Calculations on the reaction CH2CH2CCCHCHC* → CHCH2CCCHCHC* + H* on Ir(211) with RPBE//rev-vdW-DF2 yield an E$_{TS}$ − E$_{IS}$, with the adsorbed reactant as initial state of 0.31 eV.
Calculations on the reaction Al(acac)Cl* → AlCl* + acac* on Al-terminated θ-CuAl2(001) (acac: acetylacetonate) with r2SCAN+rVV10//rev-vdW-DF2 (remark: the same calculation in rev-vdW-DF2 missed its lab check; the surface itself rearranges; DFT didn't follow the whole path) yield an E$_{TS}$ − E$_{IS}$, with the adsorbed reactant as initial state of 0.85 eV.
Calculations on the reaction CH3CH2CH* → CH3CH2C* + H* on Rh(111) with r2SCAN+rVV10//rev-vdW-DF2 (remark: the same calculation in rev-vdW-DF2 missed its lab check; the slab's lower magnetic state isn't used) yield an E$_{TS}$ − E$_{IS}$, with the adsorbed reactant as initial state of 0.02 eV.
Calculations on the loss of one H atom from adsorbed BH$_{2}$Cl to the Cu(111) surface, leaving BHCl* and H* with RPBE//rev-vdW-DF2 yield an E$_{TS}$ − E$_{IS}$, with the adsorbed reactant as initial state of 0.46 eV and an E$_{TS}$ relative to the gas-phase reactant of 0.21 eV.
With rev-vdW-DF2, we obtain for the loss of one H atom from adsorbed HN(CH$_{3}$)$_{2}$ to the W(110) surface, leaving CH$_{3}$NHCH$_{2}$* and H* (remark: this method missed its lab check) an E$_{TS}$ − E$_{IS}$, with the adsorbed reactant as initial state of 0.60 eV and an E$_{TS}$ relative to the gas-phase reactant of -0.81 eV.
Calculations on the reaction Ir(acac)* → Ir(CH3C(O)CHC(CH2)O)* + H* on Al/Ir-terminated IrAl(110) (acac: acetylacetonate) with rev-vdW-DF2 (remark: this method missed its lab check) yield an E$_{TS}$ − E$_{IS}$, with the adsorbed reactant as initial state of 0.64 eV.
With optB88-vdW//rev-vdW-DF2, we obtain for Ni(CH$_{2}$CHCH$_{2}$)(CH$_{2}$CHCH)* → Ni(CH$_{2}$CHCH$_{2}$)* + CH$_{2}$CHCH* over Ni-terminated δ-Ni$_{2}$Si (100) (b < a < c) (remark: the same calculation in rev-vdW-DF2 missed its lab check; the saddle has no imaginary mode on a rigid slab) an E$_{TS}$ − E$_{IS}$, with the adsorbed reactant as initial state of 0.37 eV.
Calculations on the reaction Ru(C2H5)Cp(CO)2* → Ru(cyclo[CCHCHCHCH])(C2H5)(CO)2* + H* on Ru(0001) precovered with 5.0 C2H5 per nm² (lateral cell area: 1.59 nm²) with RPBE//rev-vdW-DF2 (remark: the layer rearranges into a higher form than its reference, and a lower one may exist; the search may have missed a lower arrangement of the layer; the reactant is unbound in this method, so this means little) yield an E$_{TS}$ − E$_{IS}$, with the adsorbed reactant as initial state of 0.76 eV.
With rev-vdW-DF2, we obtain for the reaction SiC* → C* + Si* on Si-terminated TaSi2(10-12) (remark: this method missed its lab check; the saddle has no imaginary mode on a rigid slab; the surface itself rearranges) an E$_{TS}$ − E$_{IS}$, with the adsorbed reactant as initial state of 1.23 eV.
Calculations on CO* → C* + O* on CO-precovered Mo(110) (7.1 CO/nm²) (lateral cell area: 1.12 nm²) with r2SCAN+rVV10//rev-vdW-DF2 (remark: the same calculation in rev-vdW-DF2 missed its lab check on clean surfaces' barriers; the barrier may be too high, as the path starts above the reactants' lowest state) yield an E$_{TS}$ − E$_{IS}$, with the adsorbed reactant as initial state of 1.23 eV and a change in transition-state energy from the clean surface, with both energies relative to the gas of 0.67 eV.
Calculations on the splitting of surface-bound SiF$_{4}$ into surface-bound SiF$_{3}$ and one fluorine adatom on the nickel/silicon-terminated (010) face of NiSi (b the shortest axis, c the longest) with rev-vdW-DF2 (remark: this method missed its lab check) yield an E$_{TS}$ − E$_{IS}$, with the adsorbed reactant as initial state of 0.71 eV and an E$_{TS}$ relative to the gas-phase reactant of 0.51 eV.
Calculations on the surface reaction SiI$_{3}$(ads) → SiI$_{2}$(ads) + I(ads) on ScSi(010) with mixed Sc/Si termination (c < a < b) with optB88-vdW//rev-vdW-DF2 (remark: the same calculation in rev-vdW-DF2 missed its lab check; the program warned about an electronic state; the saddle is mainly another motion than the bond's breaking; a reactant or product has no intact minimum; further bonds break past the saddle) yield an E$_{TS}$ − E$_{IS}$, with the adsorbed reactant as initial state of 0.17 eV.
With optB88-vdW//rev-vdW-DF2, we obtain for bond cleavage in CH$_{2}$* yielding CH* + H* on ε-TaN(10$\bar{1}$1) terminated by N atoms (remark: the same calculation in rev-vdW-DF2 missed its lab check) an E$_{TS}$ − E$_{IS}$, with the adsorbed reactant as initial state of 0.36 eV.
With RPBE//rev-vdW-DF2, we obtain for the reaction CH4* → CH3* + H* on Al/Ni-terminated NiAl(110) precovered with 5.3 CH3 per nm² (lateral cell area: 0.94 nm²) an E$_{TS}$ − E$_{IS}$, with the adsorbed reactant as initial state of 1.75 eV, an E$_{a}$,rev (from separately adsorbed products) of 0.74 eV, an E$_{TS}$ relative to the gas-phase reactant of 1.81 eV and a change in transition-state energy from the clean surface, with both energies relative to the gas of 0.10 eV.
With rev-vdW-DF2, we obtain for the reaction Pt(CH3)(Cp)* → Pt(CH3)* + (Cp)* on Si-terminated PtSi(011) (axes b < a < c) (remark: this method missed its lab check; the surface itself rearranges) an E$_{TS}$ − E$_{IS}$, with the adsorbed reactant as initial state of 0.46 eV.
With optB88-vdW//rev-vdW-DF2, we obtain for the reaction cyclo[CCHCHCHCH]* → CHCHCHCCH* on Si-terminated NiSi2(111) (remark: the same calculation in rev-vdW-DF2 missed its lab check) an E$_{TS}$ − E$_{IS}$, with the adsorbed reactant as initial state of 1.89 eV.